DFT results

compound, case, functional, remark, result
unsupported 6-cation-layer (010) slab cleaved from ferroelectric o-Hf0.5Zr0.5O2 (Pca21), "polar axis c, Hf and Zr in alternate planes, in-plane lattice relaxed, with areas as cut, bare", r2SCAN+rVV10, not checked against measurements, lower principal in-plane strain from the bulk's lattice (positive if tensile) -0.70 %; higher principal in-plane strain from the bulk's lattice (positive if tensile) 1.12 %; energy gained by relaxing the in-plane lattice 4.6 meV per cation
unsupported 5-cation-layer (111) slab cleaved from ferroelectric o-HfO2 (Pca21), "in-plane variable-cell relaxation, area A taken as cut, bare surfaces, polar axis ∥ [001]", r2SCAN+rVV10, not checked against measurements, lower principal in-plane strain from the bulk's lattice (positive if tensile) -1.27 %; higher principal in-plane strain from the bulk's lattice (positive if tensile) -0.99 %